Computed values

HISS gives a sheet of Sn3ZnO4 (Amm2) (1 layer) a mean electron effective mass of 1.64 m_e.